{"formula": "beta-Si3N4", "case": "Sb incorporated on the Si sublattice, defect charge -1, off-center Sb resembling an interstitial next to a vacancy, scattering by free carriers excluded, 1e20 defects per cm³, mean over crystal directions", "xc": "PBEsol (partly with r2SCAN force constants) + T-matrix and Boltzmann transport", "remark": "the same calculation in r2SCAN missed its lab check on dopants that give free carriers; the defect's scattering is probably a little low; this method makes the pure crystal's conductivity far too high", "defect contribution to the thermal resistivity at 300 K [m K/kW]": 12}
{"formula": "NiAl", "sg": "Pm-3m, no. 221", "case": "freestanding (111) thin film (t = 0.74 nm), 9-atomic-layer slab, Al termination on both surfaces, ordered O overlayer adsorbed on the upper one at a coverage of 7.1 atoms/nm², 300 K, current ∥ [1-21]", "xc": "RPBE on rescaled r2SCAN geometries", "remark": "not checked against measurements", "conductance per unit width in the ballistic limit [G₀/nm]": 4.95, "ballistic conductance per unit area [×10¹⁵ S/m²]": 0.506, "specific ballistic conductance (G/A) divided by its bulk value": 0.499, "bulk-normalized conductivity (CRTA, same τ as bulk)": 0.419, "G_bal/G_bal,clean along the same crystal direction": 0.503}
{"formula": "(110) bcc Mo/(111) fcc Cu junction incorporating 7.8 interfacial Cl atoms per nm² of contact area", "case": "bottom-to-top order, 11:14 surface-cell match, maximum strain 1.7%, 4° twist between close-packed rows of successive crystals", "xc": "RPBE", "remark": "the same calculation in r2SCAN missed its lab check; an idealized interface", "work of separation at the weakest cut [J/m^2]": 0.43}
{"formula": "surface-hydroxylated (0001) α-Al2O3 (areal density of bridging OH = 15.3 nm⁻²)", "case": "Al atom (bonded to C and 2 Cl, and to O of the surface) of intact adsorbed AlMeCl2, adsorbed at a surface density of 0.73 × 10¹⁴ per cm²", "xc": "HSE06 ΔSCF on r2SCAN+rVV10 geometries", "remark": "not checked against measurements", "core-level Al 2p3/2 binding-energy shift (relative to Al bonded to C and 2 Cl in gaseous AlMeCl2) [eV]": -2.92}
{"formula": "HfSiO4", "sg": "I41/amd", "case": "Cu on Hf's site, in its lowest form at each charge", "xc": "r²SCAN", "remark": "the supercell may bias an open shell's anisotropy; not checked against measurements", "gradient of formation energy against tensile biaxial strain, (001) plane, charge -1, p-type limit (E_F at VBM) [meV/%]": 126, "rate of change of the formation energy with uniaxial-stress tensile strain along [100], q = -1, Fermi energy at the valence band edge, lowest value over orientations [meV/%]": 55, "strain coefficient of the formation energy (tension positive) for uniaxial loading along [100] with free lateral relaxation, most positive over orientations, charge -1, Fermi level at E_V [meV/%]": 65}
{"formula": "aqueous equilibrium [Fe(CN)4(H2O)2]²⁻ + CN⁻ ⇌ [Fe(CN)5(H2O)]³⁻ + H2O", "case": "ligand, in any protonation state: cyanide", "xc": "PBE0-D3(BJ)/SMD//B3LYP-D4 with 12 explicit outer waters", "remark": "the same calculation in ωB97M-V/SMD missed its lab check; the method's mean absolute error on like measurements is 2.2 log units; a species may have a lower form", "log K for binding at 25 °C": 10.8}
{"formula": "dissociation of (CH3)3CN* into CH3C(CH2)(CH3)N* and H* on Si-terminated hexagonal MoSi2(10-11)", "xc": "RPBE//rev-vdW-DF2", "remark": "not checked against measurements", "reaction energy with each species adsorbed separately [eV]": 0.37}
{"formula": "H3PO4-aided B-O hydrolysis step in the aqueous etching of borosilicate glass (cluster model B(OH)2-OSi(OH)3)", "case": "microsolvated by 3 extra waters, 1 mol/L etchant, associative route, not the most favorable path found", "xc": "ωB97M-V/SMD//B3LYP-D4", "remark": "this method missed its lab check", "ΔG‡(25 °C, largest rise from reactants or any earlier minimum) [kJ mol⁻¹]": 57.4}
{"formula": "splitting of the Ge–H bond in GeH(GeH3)2–H (a cluster mimicking Ge) on reaction with NH3 under aqueous conditions", "case": "reactants plus 3 explicit H2O, etchant conc. 1 M, direct non-adduct route", "xc": "LC-ωPBE-D3(BJ)/SMD//B3LYP-D4", "remark": "this method missed its lab check; no saddle was found, so a constrained structure stands in for it", "Gibbs energy at 25 °C of transition state 1 (Ge–N formation with Ge–H scission) with respect to the infinitely separated reactants [kJ mol⁻¹]": 175.4}
{"formula": "first intermediate in the aqueous cleavage of the Ge-Ge bond of Ge(SiH3)2(OH)-GeH3 (a cluster model of SiGe) by water", "case": "3 further explicit waters, in pure water, associative path; at this point: adduct", "xc": "ωB97M-V/SMD//B3LYP-D4", "Ge(central)–Ge(leaving) Wiberg index": 0.73, "intrinsic atomic orbital partial charge on the central germanium atom [e]": 0.55, "q_IAO(leaving Ge) [e]": 0.01}
{"formula": "detachment of PF3 from surface-bound Rh(PF3), with both PF3 and Rh staying adsorbed, on Rh(111)", "xc": "RPBE//rev-vdW-DF2", "barrier height from the adsorbed reactant to the transition state [eV]": 0.32}
{"formula": "O vacancy with added N near the interface of amorphous HfO2 on monolayer WSe2", "case": "d_int = 2.0 Å (in a-HfO2, from interface #1)", "xc": "HSE06+D3(BJ)", "remark": "one site in one model", "total spin magnetization in charge state -1 [μ_B]": 0.00, "length of the shortest bond formed by the N atom, with Hf, charge state -1 [angstrom]": 2.042, "intrinsic atomic orbital (IAO) partial charge of N in charge state -1 [e]": -0.94}
{"formula": "single Cl-for-O substitution in an amorphous InGaZnO4 model obtained by cooling at 3 K ps⁻¹", "case": "O site coordinated by one Ga (1.88 Å), two Zn (2.02, 2.10 Å) and one In (2.29 Å) in the pristine host", "xc": "HSE06 (relaxed in HSE06)", "remark": "a learned potential made the glass; not checked against measurements; one site in one model; includes a lasting rearrangement of the glass", "transition level (-1/+1) below E_c [eV]": -0.93}
{"formula": "the gas-phase ligand exchange PtCl2(CO)2 + SiH2I2 → PtClI(CO)2 + SiH2ClI", "xc": "transition-state theory with Eckart tunneling on PW6B95-D3(BJ)//ωB97X-D3(BJ)", "remark": "not checked against measurements", "log10 of the bimolecular rate constant in cm³/(molecule·s) at 100 °C (high-pressure limit)": -25.0, "log10 of the bimolecular rate constant in cm³/(molecule·s) at 200 °C (high-pressure limit)": -23.0, "log10 of the bimolecular rate constant in cm³/(molecule·s) at 300 °C (high-pressure limit)": -21.6, "log10 of the bimolecular rate constant in cm³/(molecule·s) at 400 °C (high-pressure limit)": -20.7}
{"formula": "Ni* on Ni/Si-terminated NiSi(111)", "case": "1.16 nm² surface supercell", "xc": "RPBE//rev-vdW-DF2", "remark": "not checked against measurements", "ΔE_f per adsorbate at 0.9 nm^-2 vs. Ni(s), mean [eV]": -0.59, "ΔE_f per adsorbate at 2.6 nm^-2 vs. Ni(s), mean [eV]": -0.61, "ΔE_f per adsorbate at 5.2 nm^-2 vs. Ni(s), mean [eV]": -0.38, "ΔE_f per adsorbate at 7.8 nm^-2 vs. Ni(s), mean [eV]": -0.29}
{"formula": "interstitial H in amorphous In-Zn-O with an In/Zn atomic ratio of 1/2", "case": "156-atom supercell, sample 1", "xc": "HSE06 (relaxed in HSE06)", "remark": "a learned potential made the glass; the activation energy is too high, to judge by measurements", "long-range diffusion barrier relative to the most stable site, q = +1 [eV]": 1.23}